Computed values

DFT (PBEsol) predicts that cubic Mg7Sn in Fm-3m has a formation enthalpy of -0.1 eV/atom.
DFT (r2SCAN) gives Nd3SnN in Pm-3m a formation enthalpy of -1.2 eV/atom.
PET-OMAD-S (machine-learned potential) predicts that NbMo2 in Cmcm has a formation enthalpy of -0.1 eV/atom.
rVV10 predicts that rock-salt CdS in Fm-3m (+1% biaxial strain in the (110) plane, other dimensions held) has a ΔE vs. the undeformed cell of 2.161 meV/atom and a mean in-plane stress (negative in compression) of 1.605 GPa.
PET-OMat-S+D3(BJ) (machine-learned potential) gives monoclinic Li2TeIBr5 in Cm (+1% uniaxial strain along [100]) a ΔE vs. the undeformed cell of 0.338 meV/atom and a uniaxial tensile stress (negative in compression) of 0.384 GPa.
r2SCAN+D3(BJ) predicts that SiBiTe3 in R-3 (remark: without LO-TO splitting) has a highest optical phonon frequency at Γ of 496 cm^-1.
DFT (r2SCAN) predicts that hexagonal Ti2PtPdGa2 in P-6m2 (at 12 GPa) has a mean density of states in a window of roughly ±0.2 eV centred on E_F of 0.538 states/eV per atom.
MACE-MPA-0 (machine-learned potential) predicts that rhombohedral Ta4W in R-3m (-4.5% uniaxial strain along [11-20]) has a mean atomic volume of 18 Å3/atom.
r2SCAN+D3(BJ)-ATM predicts that cubic ScHfPtPd in F-43m has a mean density of states in a window of roughly ±0.2 eV centred on E_F of 0.747 states/eV per atom and an average band velocity magnitude at E_F of 5.149 10⁵ m/s.
DFT (PBEsol) predicts that monoclinic Sr2GaBiO6 in C2/m (on the lattice of Sr2AuBiO6) (remark: doubtful) has a mean high-frequency relative permittivity of 5.182 and a zero-frequency electronic refractive index (directional average) of 2.276.
DFT (r2SCAN) predicts that Ir2CuTa in Fm-3m has a lowest zone-center optical phonon frequency (negative if imaginary) of 157.4 cm^-1.
hybrid DFT (HSE06) gives InAl3Ga3P4Sb3 in Cm (-3% biaxial strain in the (001) plane) a unit cell dimension a of 13.28 Å, a unit-cell parameter b of 3.977 Å, a c-axis lattice parameter of 12.57 Å, a mass per unit volume of 4.499 g cm⁻³, a ⟨d_NN⟩ of 2.421 Å and a shortest Ga–neighbor distance in the first coordination shell of 2.341 Å.
DFT (r2SCAN) gives tetragonal LaCuZnAl2 in I-4m2 a mean density of states in a window of roughly ±0.2 eV centred on E_F of 0.400 states/eV per atom, an orientationally averaged unscreened plasma frequency of 5.382 eV, an unscreened plasma energy in the basal plane of 5.214 eV, a Drude ħω_p (c-axis component) of 5.704 eV, a mean ρ_0 × λ over crystal directions of 13.06 10⁻¹⁶ Ω m² and a (ρλ)_ab of 13.96 10⁻¹⁶ Ω m².
DFT (PBEsol) gives orthorhombic ScAlTa2O8 in Imm2 a mean atomic volume of 11 Å3/atom.
DFT (r2SCAN) predicts that PbTiO3 in P21/m has a formation enthalpy of -2.6 eV/atom. As measured, PbTiO3 (macedonite, P4mm) has a formation enthalpy of -1198.7 kJ/mol (298.15 K).
DFT (r2SCAN) gives orthorhombic MgZn3STe3 in Amm2 an average electron effective mass of 0.15 m0.
hybrid DFT (HSE06) predicts that monoclinic MgLi2SnSe3Te in Cm has a formation enthalpy of -1.0 eV/atom.
DD-r2SCANH gives tetragonal Be2CdHgTe4 in I-4 a calculated direct band gap of 2.128 eV.
DFT (r2SCAN) predicts that TiVMoRu in F-43m has a mean atomic volume of 14 Å3/atom.
PET-OMAD-S (machine-learned potential) predicts that CuSnBi in P63mc has a G_Hill of 14.68 GPa, a Hill-averaged Young's modulus of 40.45 GPa, an elastic tensor component C11 of 76.12 GPa, an elastic tensor component C12 of 43.56 GPa, an elastic tensor component C13 of 48.48 GPa and an elastic tensor component C33 of 63.91 GPa.
hybrid DFT (HSE06) predicts that Co2SnPb3 in Fmm2 (remark: doubtful: the cell and its end members may not have kept one structure) has an alloy formation enthalpy from the I4/mcm parent compounds CoSn2 and CoPb2 of 21.45 meV/atom.
DFT (PBEsol) predicts that CaAl2Te4 in Cccm has an average electron effective mass of 0.28 m0.
AM05 predicts that monoclinic MgAs2P2 in P2_1/c has a mean atomic volume of 21 Å3/atom.
DFT (r2SCAN) gives trigonal LaCoPoO6 in P312 (+1.5% biaxial strain in the (0001) plane) a strain component in the direction normal to (0001) of -1.589 %.